DFT results

formula & symmetry & case & theory & remark & result \\
\hline
C6H8Al2O4 & P-1, no. 2 & under uniaxial strain of +2% in the [001] direction, other dimensions fixed & rVV10 & - & strain energy per atom 0.541 meV/atom; uniaxial stress (tension positive) 0.890 GPa \\
Sc2PdSb3 & P-4m2, no. 115 & biaxially strained by -0.75% in the (001) plane & SevenNet-l3i5 (machine-learned potential) & doubtful: it relaxed to a cell whose proportions differ from the given one's by over 8% & strain energy per atom 1.156 meV/atom; average in-plane stress (tensile positive) -1.099 GPa \\
Sr2UCu2S5 & C2/m, no. 12 & [001], [010] shear strain component = +4.5% & SevenNet-0 (machine-learned potential) & - & strain energy per atom 2.345 meV/atom; stress in shear 0.767 GPa \\
X2-Y2SiO5 & C2/c & +1.5% biaxial strain in the (010) plane & r2SCAN meta-GGA & - & strain energy per atom 4.367 meV/atom; average in-plane stress (tensile positive) 3.676 GPa \\